Simulation summary

With DFT-PBEsol, we obtain for D022 TaPd3 a resistivity times mean free path, ρλ (in the basal plane) of 13.99 10⁻¹⁶ Ω m² and a resistivity times mean free path, ρλ (along c) of 17.28 10⁻¹⁶ Ω m².